Calculated properties

According to DFT (r2SCAN), Pd7LaAs2 (space group I4/mmm, no. 139) has a mean Bader basin volume (La) of 18.2 Å³, a mean Bader basin volume (Pd) of 18.2 Å³ and a mean Bader basin volume (As) of 15.1 Å³.

According to DFT (r2SCAN), AlIr2TiLa (space group I-4m2, no. 119) has a mean Bader basin volume (La) of 20.7 Å³, a mean Bader basin volume (Ti) of 10.5 Å³, a mean Bader basin volume (Ir) of 29.3 Å³ and a mean Bader basin volume (Al) of 7.0 Å³.

At the r²SCAN+rVV10 level, SrCs2Br4 (space group Cmce, no. 64) shows a mean Bader basin volume (Cs) of 41.3 Å³, a mean Bader basin volume (Sr) of 18.6 Å³ and a mean Bader basin volume (Br) of 45.5 Å³.

According to DFT (r2SCAN), Mg2SrBa (space group Cm, no. 8) has a mean Bader basin volume (Ba) of 37.3 Å³, a mean Bader basin volume (Sr) of 28.0 Å³ and a mean Bader basin volume (Mg) of 45.4 Å³.

At the DFT (r2SCAN) level, Ir6Zr2B (space group Fm-3m, no. 225) shows a mean Bader basin volume (Zr) of 11.4 Å³, a mean Bader basin volume (Ir) of 17.2 Å³ and a mean Bader basin volume (B) of 5.1 Å³.

At the r²SCAN+rVV10 level, NbTl5S4Cl2 (space group Amm2, no. 38) shows a mean Bader basin volume (Tl) of 31.7 Å³, a mean Bader basin volume (Nb) of 14.3 Å³, a mean Bader basin volume (S) of 30.9 Å³ and a mean Bader basin volume (Cl) of 32.3 Å³.

At the DFT (r2SCAN) level, HfMoGe (space group Pnma) shows a mean Bader basin volume (Hf) of 14.4 Å³, a mean Bader basin volume (Mo) of 17.9 Å³ and a mean Bader basin volume (Ge) of 18.9 Å³.

According to DFT (r2SCAN), La6RhIr2Pt (space group R3) has a mean Bader basin volume (La) of 27.7 Å³, a mean Bader basin volume (Rh) of 32.6 Å³, a mean Bader basin volume (Ir) of 35.0 Å³ and a mean Bader basin volume (Pt) of 34.9 Å³.

At the r²SCAN+rVV10 level, Tl3Fr2Br5 (space group C2/m, no. 12) shows a mean Bader basin volume (Fr) of 44.5 Å³, a mean Bader basin volume (Tl) of 34.6 Å³ and a mean Bader basin volume (Br) of 42.4 Å³.

According to DFT (r2SCAN), LaSiBO5 (space group P31) has a mean Bader basin volume (La) of 17.9 Å³, a mean Bader basin volume (Si) of 2.8 Å³, a mean Bader basin volume (B) of 1.1 Å³ and a mean Bader basin volume (O) of 14.1 Å³.

At the DFT (r2SCAN) level, LaLi3Se3 (space group R-3, no. 148) shows a mean Bader basin volume (Li) of 3.9 Å³, a mean Bader basin volume (La) of 22.0 Å³ and a mean Bader basin volume (Se) of 44.5 Å³.

According to r²SCAN+U, CrInBaF6 (space group P3m1, no. 156) has a mean Bader basin volume (Ba) of 23.3 Å³, a mean Bader basin volume (In) of 23.1 Å³, a mean Bader basin volume (Cr) of 7.5 Å³ and a mean Bader basin volume (F) of 13.3 Å³.